Simulation summary

We ran r2SCAN with HSE06 band edges on a chromium dopant on a silicon site (CrSi) in zircon (ZrSiO$_4$) (remark: such peaks were too low in GaN; this method missed its lab check on levels) and found that its emission peak if radiative (electron capture at charge +1) is 3.11 eV.
We ran r2SCAN with HSE06 band edges + a polaron self-interaction correction on K on Al's site in Al7BN8 (space group Cm) (an ordered alloy, on the 4b site with 4 N neighbours at a mean 1.90 Å) (remark: a lower state may be missing; such peaks were too low in GaN) and found that its emission peak if radiative (electron capture at charge -1) is 1.90 eV.